Simulation summary

Compound, Case, Theory, Remark, Segregation energy from a substitutional site in bulk RuAl (negative if bound) [eV]
"RuAl (CsCl prototype), Σ3 (112)[1-10] symmetric tilt grain boundary, Co on Ru site", "on the Ru site under the strongest compression, 1 solute/0.87 nm²", DFT-r2SCAN, not checked against measurements; the host has moments that may be an artifact, 0.14